DFT results

When a neutral Li-on-Bi antisite in LiSn2BiSe4 (P2/m) (32-atom cell, from the pure elements) is calculated with rev-vdW-DF2 (remark: doubtful: it includes the strain energy of another functional's geometry), the formation energy E_f is -0.90 eV.
We ran MACE-MPA-0 (machine-learned potential) on a neutral Mn-on-Zn antisite defect (MnZn) in TaMn4Zn (F-43m) (24-atom cell, from the pure elements) and found that its formation energy E_f is 0.16 eV.
When a neutral La vacancy (VLa) in BaLaAuTe3 (Cmcm) (36-atom cell, from the pure elements) is calculated with r2SCAN, the formation energy E_f is 6.75 eV.
We ran r2SCAN on a neutral As-on-P antisite defect (AsP) in La8As3P3N (R-3m) (30-atom cell, from the pure elements) and found that its formation energy E_f is 0.05 eV.